Simulation summary

[EAM (force field)] (110) Cu3Au surface (space group Pmmm, orthorhombic), t_film = 6.4 Å: surface energy = 1.33 J/m2
[DFT-LDA] Zn8SSe4Te3 (space group Pm, monoclinic), neutral zinc vacancy (site 6 of 8), relative to the pure elements, supercell of 32 atoms (remark: doubtful: it includes the strain energy of another functional's geometry): formation energy = 2.87 eV
[DFT (PBEsol)] TaTi2O6 (space group P-31m): density of states within about 0.2 eV of the Fermi level = 0.619 states/eV per atom, spin polarisation near the Fermi level = 30.71 %, shear modulus (Hill average) = 109.5 GPa, Young's modulus (Hill average) = 285.9 GPa, elastic constant C11 = 407.2 GPa, elastic constant C12 = 176.4 GPa
[DFT-LDA] (100) KGeNO surface (space group Pca2_1, orthorhombic), t_film = 14.4 Å: electron affinity = 2.59 eV
[hybrid DFT (HSE06)] Co3La3Sb (space group P6_3/m, hexagonal), substitutional germanium impurity at the antimony site, 1 out of 4 (remark: doubtful: the cells may be in different spin or electronic states, so their differences needn't come from the stated change): substitution energy = 0.88 eV
[GAM] IrPdCuGa (space group F-43m), neutral Pd vacancy, 32-atom cell, from the pure elements: formation energy = 2.38 eV
[DFT (r2SCAN)] CoRh2Se6 (space group C2/m, monoclinic): bulk modulus = 103 GPa
[SevenNet-l3i5 (machine-learned potential)] Nb4Co3PtGe4 (space group Pm): bulk modulus = 195 GPa
[DFT (r2SCAN)] Au8Co (space group I4/mmm, tetragonal) (remark: not the ground state; doubtful: the run may have ended in a false, metastable or unconverged electronic or spin state): magnetic moment = 0.24 μB/atom
[DFT-LDA] Cd4S3Se (space group P-4m2), neutral Cd vacancy (next to 2 S and 2 Se), 32-atom cell, from the pure elements: formation energy = 3.55 eV
[DFT-LDA] Al2CuNi3Ti2 (space group P3m1, trigonal), substitutional silver impurity at the nickel site (next to 3 Al, 1 Cu, 3 Ni and 4 Ti), 1 out of 12 (remark: doubtful: it includes the strain energy of another functional's geometry): substitution energy = 1.44 eV
[HSE12s] (010) NiCa2 surface (space group Pnma, orthorhombic), t_film = 5.9 Å (remark: doubtful): density of states within about 0.2 eV of the Fermi level = 0.472 states/eV per atom